Computed values

CoNi6Pd (space group P4/mmm) was studied in r²SCAN, where its density of states within about 0.2 eV of the Fermi level equals 1.047 states/eV per atom, its spin polarisation near the Fermi level equals -74.43 % and its largest spin moment on one atom equals 1.999 μB.